DFT results

lanthanum copper molybdenum oxide (LaCuMo2O8) (space group C2, no. 5); r²SCAN; density 5.36 g/cm^3; cohesive energy per atom 5.79 eV/atom
magnesium cadmium selenide (MgCd4Se5) (space group I-4, no. 82); r2SCAN+rVV10; bulk modulus K 53 GPa
CuNiTe (space group P4/nmm); r²SCAN; net magnetization 0.00 μ_B/atom
La5LiSi4ON10 (space group P1, no. 1); derived from HSE06, and from the study of self-trapping (r2SCAN, with the carrier's self-interaction removed); computed bandgap minus the depth of the self-trapped hole (STH) level 2.73 eV
Be3MgTeSe3 (space group Pmn21, no. 31); r²SCAN; cell volume per atom 20.6 Å³/atom
magnesium cobalt zinc silicide (MgCo10Zn4Si5) (space group P4/m, no. 83); r²SCAN; heat of formation -0.26 eV/atom
bismuth sulfide (BiS2) (space group P21/m, no. 11); r2SCAN+rVV10; net magnetization 0.00 μ_B/atom
LaThB4C2 (space group Pbam), (011) surface; r²SCAN; electron work function 2.45 eV
(100) monoclinic WO2 surface; r2SCAN+U; E_vac − E_VBM 4.69 eV
NiCu35Ge4 (space group Pmm2); PBEsol; bulk modulus K 161 GPa
Ti3ZnC2O2 (space group P-3m1); r²SCAN; heat of formation -1.64 eV/atom
(001) Ti3GeSiN6 surface (space group P21/m, no. 11); r²SCAN; surface energy γ 0.07 J/m²
Re7CN2 (space group Amm2); r²SCAN; density 18.96 g/cm^3; energy relative to competing phases 3 meV/atom; cohesive energy per atom 6.98 eV/atom; total density of states (TDOS) at EF 0.29 per eV per atom
Ni4Bi7AsO24 (space group P2/c, no. 13); r2SCAN+U; heat of formation -1.09 eV/atom
eta-Ni2Nb3Si; r²SCAN; cell volume per atom 14.4 Å³/atom
hafnium titanium sulfide (HfTiS6) (space group Pm, no. 6); the study of doping limits (r2SCAN+rVV10, against HSE06's band edges); p-type doping limit relative to the valence band maximum -0.45 eV; n-type dopability limit below the conduction-band minimum (CBM) -0.67 eV